First-principles data

| Compound | Case | Functional | Remark | Result |
|---|---|---|---|---|
| H interstitial near the amorphous HfO2/monolayer WS2 interface | 0.4 Å into the monolayer WS2 from interface 2, bonded to 1 O at charge +1, bonded to 1 Hf at charge -1 | HISS | one site in one model; the same calculation in HSE06 missed its lab check | effective correlation energy U_eff at charge state 0 -3.47 eV |
| O_i in amorphous InGaZnO4 generated with a cooling rate of 3 K/ps | at a site where it rests at charge 0 as a peroxide ion, with O bonded to In at 2.19 Å, In at 2.22 Å, Zn at 2.26 Å, and O bonded to Ga at 2.10 Å, Zn at 2.11 Å | HSE06 | a learned potential made the glass; not checked against measurements, and a related check on crystals missed; a single hole may be bound too weakly; one site in one model | effective correlation energy U -0.58 eV |
| an O vacancy near the interface of nitrided SiO2 on the polar faces of 4H-SiC | 5.5 Å into the amorphous SiO2 from interface 1, the Si face, (0001), of 4H-SiC against nitrided SiO2, at a site bonded to 2 Si | HISS | one site in one model; not converged with the cell's size; the same calculation in HSE06 missed its lab check | effective correlation energy U_eff at charge state +1 -1.55 eV |
| interstitial O in amorphous In-Ga-Zn oxide (In:Ga:Zn = 1:3:2) | at a site where it rests at charge 0 as a peroxide ion, with O bonded to Zn at 1.98 Å, Zn at 2.07 Å, and O bonded to Ga at 1.85 Å, Ga at 2.13 Å | HSE06 | a learned potential made the glass; not checked against measurements, and a related check on crystals missed; a single hole may be bound too weakly; one site in one model; includes a lasting rearrangement of the glass | effective correlation energy U -0.49 eV |
| an As vacancy near the interface of Al2O3 on cation-terminated In0.5Ga0.5As(001) | 7.9 Å into the In0.5Ga0.5As from interface 2, the lower cation-terminated (001) face of In0.5Ga0.5As against Al2O3, at a site bonded to 2 Ga + 2 In | r2SCAN | one site in one model; the same calculation in HSE06 missed its lab check | effective correlation energy U_eff at charge state +2 -0.48 eV; effective correlation energy U_eff at charge state +1 1.28 eV; effective correlation energy U_eff at charge state 0 -0.07 eV |
| O-vacancy defect near the SiO2/Si(001) interface, structure 2 | site in the amorphous SiO2 film, 5.2 Å off interface 1, CN = 2 (Si) | TASK | one site in one model; the same calculation in HSE06 missed its lab check | effective correlation energy U_eff at charge state +1 -2.16 eV |
| near-interfacial V_O in an amorphous Al2O3/InGaZnO4 bilayer, both layers amorphous | site in the amorphous Al2O3 film, 5.1 Å off interface 2, CN = 3 (Al) | HSE06 | one site in one model; includes a wider rearrangement of the stack; not converged with the cell's size; a lower structure may be missing; this method missed its lab check | effective correlation energy U_eff at charge state +1 -1.78 eV |
| O interstitial in 3:1:1 (In:Ga:Zn) amorphous In-Ga-Zn oxide | site that forms a peroxide in charge state 0, with one O bonded to In at 2.23 and 2.26 Å and the other to In at 2.08 Å and Ga at 2.14 Å | r2SCAN | a learned potential made the glass; not checked against measurements, and a related check on crystals missed; a single hole may be bound too weakly; one site in one model | effective correlation energy U -0.61 eV |
| +2 charge state of the peroxide created when holes self-trap in amorphous Ga2O3 | on atoms at most a few Å from an O site at the VB maximum, starting Ga–O bond distances 1.87/1.98/2.07 Å | HSE06 (relaxed in HSE06) | a learned potential made the glass; not checked against measurements, and a related check on crystals missed; one site in one model | effective correlation energy U -0.43 eV |
| N_O in amorphous In-Ga-Zn-O (In:Ga:Zn = 3:2:1) | in place of an O atom that was bonded to two Ga (1.98, 2.11 Å) and two In (2.12, 2.19 Å) | HISS | a learned potential made the glass; not checked against measurements, and a related check on crystals missed; a single hole may be bound too weakly; one site in one model | effective correlation energy U 0.30 eV |
| N on O's site in amorphous Ga-Zn oxide (Ga:Zn = 1:5) | at an O site originally bonded to Ga at 1.82 Å, Ga at 1.84 Å, Zn at 1.98 Å | HSE06 (relaxed in HSE06) | a learned potential made the glass; not checked against measurements, and a related check on crystals missed; one site in one model | effective correlation energy U 1.07 eV |
| O vacancy close to the Al0.25Ga0.75N(0001)/Al2O3 interface | a-Al2O3 on Ga-face Al0.25Ga0.75N(0001), interface 1, 0.8 Å into the a-Al2O3, 2 Al + 1 Ga neighbours | HSE06 | one site in one model; a nearby site is lower; a lower state of another sort isn't counted; a lower structure may be missing; this method missed its lab check | effective correlation energy U_eff at charge state +1 -0.10 eV |
| interstitial O in amorphous In-Ga oxide (In:Ga = 1:5) | at a site where it rests at charge 0 as a peroxide ion, with O bonded to Ga at 1.88 Å, In at 2.13 Å, and O bonded to Ga at 1.86 Å | r2SCAN | a learned potential made the glass; not checked against measurements, and a related check on crystals missed; a single hole may be bound too weakly; one site in one model; includes a lasting rearrangement of the glass | effective correlation energy U -0.52 eV |
| N-doped amorphous Ga-Zn-O (one N_O, Ga:Zn = 1:2) | O site, d(Ga–O) = 1.86, 1.87 Å and d(Zn–O) = 2.00 Å in the defect-free cell | HSE06 | a learned potential made the glass; not checked against measurements, and a related check on crystals missed; a single hole may be bound too weakly; one site in one model | effective correlation energy U -0.13 eV |
| N-doped amorphous In-Zn-O (one N_O, In:Zn = 1:1) | O site, d(Zn–O) = 1.86, 1.88 Å and d(In–O) = 2.07 Å in the defect-free cell | HSE06 | a learned potential made the glass; not checked against measurements, and a related check on crystals missed; a single hole may be bound too weakly; one site in one model | effective correlation energy U 0.67 eV |
| near-interface V_N in a SiO2/Si3N4 stack | site in the amorphous Si3N4 film, 0.3 Å off interface 2, CN = 3 (Si) | TASK | one site in one model; the same calculation in HSE06 missed its lab check | effective correlation energy U_eff at charge state 0 -1.38 eV |
| an O vacancy near the interface of amorphous Al2O3 on amorphous InGa3Zn2O8 | 0.4 Å into the amorphous Al2O3 from interface 2, at a site bonded to 2 Al + 1 Ga + 1 In | HSE06 | one site in one model; a nearby site is lower; a lower state of another sort isn't counted; includes a wider rearrangement of the stack; not converged with the cell's size; a lower structure may be missing; this method missed its lab check | effective correlation energy U_eff at charge state +1 -1.78 eV |
| N_O in amorphous In-Ga-Zn-O (In:Ga:Zn = 3:1:2) | O site, defect-free cell: d(O–Zn) = 1.93, 2.22 Å, d(O–In) = 2.17, 2.26 Å | HISS | a learned potential made the glass; not checked against measurements, and a related check on crystals missed; a single hole may be bound too weakly; one site in one model | effective correlation energy U 0.29 eV |
| interstitial O2 molecule in amorphous In-Ga-Zn oxide (In:Ga:Zn = 5:1:6) | at a site beside a void where it rests at charge 0 as a triplet O2 molecule, with O bonded to Zn at 2.41 Å, and O bonded to Zn at 2.44 Å, Zn at 2.47 Å | DD-PBE0 | a learned potential made the glass; not checked against measurements, and a related check on crystals missed; one site in one model | effective correlation energy U 0.58 eV |
| O monovacancy close to the am-Al2O3/beta-Ga2O3(-201) heterointerface | site in the amorphous Al2O3 film, 5.4 Å off interface 2, CN = 3 (Al) | TASK | one site in one model; not converged with the cell's size; a lower structure may be missing; the same calculation in HSE06 missed its lab check | effective correlation energy U_eff at charge state +1 -0.74 eV |
| N-doped amorphous In-Zn-O (one N_O, In:Zn = 2:1) | O site, d(In–O) = 2.05, 2.11, 2.13 Å in the defect-free cell | HSE06 | a learned potential made the glass; not checked against measurements, and a related check on crystals missed; a single hole may be bound too weakly; one site in one model | effective correlation energy U 0.32 eV |
| Ge-centred dangling bond with Si₂Ge back-bonds near the SiO2/Si0.5Ge0.5(001) interface with Si0.5Ge0.5 at its own relaxed lattice constant | 0.9 Å from interface 1 on the Si0.5Ge0.5 side | HISS | one site in one model; the same calculation in HSE06 failed its lab check on Si and SiC | effective correlation energy U_eff at charge state 0 0.91 eV |
| N-doped amorphous In-Ga-O (one N_O, In:Ga = 1:2) | O site, d(Ga–O) = 1.87, 1.88, 2.04 Å in the defect-free cell | r2SCAN | a learned potential made the glass; not checked against measurements, and a related check on crystals missed; a single hole may be bound too weakly; one site in one model | effective correlation energy U 0.29 eV |
| Ga vacancy near the interface of Al2O3 on GaN(0001) | 3.4 Å into GaN from interface 1, Ga-face GaN (0001) / Al2O3, 4-fold N coordination | HSE06 | one site in one model; the defect moves or rebonds away from this site; includes a wider rearrangement of the stack; this method missed its lab check | effective correlation energy U_eff at charge state 0 0.17 eV |
| H interstitial near where pseudomorphic Al0.25Ga0.75N meets the (0001) face of GaN | depth 5.3 Å in GaN from interface 1 between Ga-face (0001) GaN and Al0.25Ga0.75N, coordinated by 1 N at q = +1, by 3 Ga at q = -1 | TASK | one site in one model; the same calculation in HSE06 missed its lab check | effective correlation energy U_eff at charge state 0 -1.94 eV |
| ordinary near-interfacial Si–Si bond in a SiO2-on-Si0.75Ge0.25(001) stack (Si0.75Ge0.25 strained to a_∥ = a_Si) | at a depth of 1.6 Å in the Si0.75Ge0.25 from interface 1, with 1 O + 3 Si as nearest neighbors | TASK | one site in one model; the same calculation in HSE06 missed its lab check | effective correlation energy U_eff at charge state +1 -0.95 eV |
| Ga dangling bond back-bonded to three As atoms near the HfO2/GaAs(110) interface | 0.9 Å inside GaAs from its lower (110) interface with HfO2 (interface 2) | HSE06 | one site in one model; this method failed its lab check on Si and SiC | effective correlation energy U_eff at charge state 0 0.02 eV |
| O interstitial in 10:1:1 (In:Ga:Zn) amorphous In-Ga-Zn oxide | site relaxing to a peroxide at q = 0, d(O–Zn) = 2.10 Å and d(O–In) = 2.28 Å on the first O, d(O–In) = 2.18, 2.19, 2.37 Å on the second | HSE06 | a learned potential made the glass; not checked against measurements, and a related check on crystals missed; a single hole may be bound too weakly; one site in one model; includes a lasting rearrangement of the glass | effective correlation energy U -0.85 eV |
| near-interfacial V_O in an amorphous SiO2/InGaZnO4 bilayer, both layers amorphous | at a depth of 6.4 Å in amorphous InGaZnO4 from interface 1, with 1 Ga, 1 In and 1 Zn nearest neighbors | HSE06 | one site in one model; a nearby site is lower; a lower state of another sort isn't counted; a lower structure may be missing; this method missed its lab check | effective correlation energy U_eff at charge state +1 -0.93 eV |
| interstitial O in amorphous In-Ga oxide (In:Ga = 1:1) | at a site where it rests at charge 0 as a peroxide ion, with O bonded to In at 2.24 Å, In at 2.39 Å, In at 2.63 Å, and O bonded to In at 2.13 Å, In at 2.17 Å, Ga at 2.34 Å | r2SCAN | a learned potential made the glass; not checked against measurements, and a related check on crystals missed; a single hole may be bound too weakly; one site in one model; a lower form of another sort isn't counted | effective correlation energy U -0.42 eV |
| near-interface N vacancy in Si2N2O/Si(001) | 0.4 Å into Si from interface 2, 3-fold Si-coordinated site | HISS | one site in one model; the same calculation in HSE06 missed its lab check | effective correlation energy U_eff at charge state 0 -0.29 eV |
| O interstitial in 1:1:4 (In:Ga:Zn) amorphous In-Ga-Zn oxide | at a site where it rests at charge 0 as a peroxide ion, with O bonded to Zn at 1.94 Å, Zn at 2.02 Å, Zn at 2.26 Å, and O bonded to In at 2.11 Å, In at 2.19 Å | DD-PBE0 | a learned potential made the glass; not checked against measurements, and a related check on crystals missed; a single hole may be bound too weakly; one site in one model | effective correlation energy U -1.83 eV |